| compound | symmetry | system | theory | result | measured |
|---|---|---|---|---|---|
| Li$_{3}$PS$_{3}$ | R3m | - | DFT (PBEsol) | shear modulus (Hill average) 10.62 GPa; Young's modulus (Hill average) 28.73 GPa; elastic constant C11 49.44 GPa; elastic constant C12 19.62 GPa; elastic constant C13 26.96 GPa | - |
| Ga2Al2N3P | P3m1 | -0.8% biaxial strain in the (0001) plane | DFT (r2SCAN) | volume 13 Å³/atom | - |
| MgS | R3m | - | DFT (r2SCAN) | density 2.072 g/cm³; mean distance to the nearest neighbour 2.447 Å; lattice constant a 4.014 Å; lattice constant c 77.66 Å; shortest distance from Mg to another atom 2.445 Å | MgS (cubic, Fm-3m): density = 2.68 g/cm³ (298 K) |
| MgGeS$_{2}$ | R-3m | - | DFT (LDA) | theoretical smallest direct gap 1.239 eV | - |